An ultrathin sheet of ordered Sn0.5Ge0.5S (Pmc21) (4 layers) was studied in r²SCAN+rVV10 (remark: doubtful), where its electron affinity χ equals 4.71 eV.